First-principles data

[r2SCAN] InPaO4 [C2/c]: formation energy = -3.01 eV/atom
[r2SCAN] ordered Ti2OsIr2Ge0.75Si1.25 [R3m]: bulk modulus = 234 GPa
[r²SCAN+U] KNi2AlO6 [P6_3/m]: calculated least direct gap = 2.20 eV
[r2SCAN] BaRu2Si2(101) surface [Fddd]: work function = 3.63 eV
[HSE06] TlGaO2 [I-42d]: calculated least direct gap = 3.47 eV
[r2SCAN] ordered Ba0.75Sr0.25HfO3 [I4/mmm], neutral V_O center, O-rich growth conditions: formation energy = 7.10 eV
[r2SCAN] Co4AlSi3(3-1-21) surface [R3]: surface energy = 2.27 J/m2
[HSE06] Na2SrTeI2 [I4/mmm]: calculated least direct gap = 3.21 eV